| Crystal | System | Functional | Remark | Result |
|---|---|---|---|---|
| gas-phase dissociative electron attachment e⁻ + Zr(OiPr)3 → Zr(OiPr)2 + OiPr⁻ | - | ωB97M-V//ωB97X-D3(BJ) | not checked against measurements; a ground state's spin is unsure; spin-contaminated | 0 K thermochemical threshold energy 3.46 eV |
| a-SiC:H with 42 at.% H (modeled as Si40C44H60) | one HCl molecule, at one cell's bottleneck, centred 1.55 Å from the nearest atom of the undisturbed glass, closest contact H to H 1.39 Å, at the transition state | r²SCAN+rVV10 | the glass is a bond-switching model; for the intact gas, which may also react with the glass | Bader charge q_mol of the molecule -0.06 e; internuclear distance of the molecule's bond 1.318 Å; largest shift in position of a host atom 1.29 Å; E_strain (glass) 0.64 eV |